According to rVV10, Sb on the Cu site in SnCuO₂ [#99] (1/8 substitution) has a substitution energy of -1.96 eV.

At the HSE06@PBE level, Cs₂MoTlF₆(110) [#225] (film thickness 13.5 Å) shows a net magnetization of 0.30 μ_B/atom.

According to GGA-PBEsol, ordered NiGa₀.₅Al₀.₅(110) [#225] (film thickness 8.1 Å) has a surface energy γ of 1.57 J/m2.

According to PBE+D3(BJ), I substituting for S (next to 3 Mo) in W3MoS2Se6 [P3m1] (1 in 6) has a substitution energy of 1.74 eV.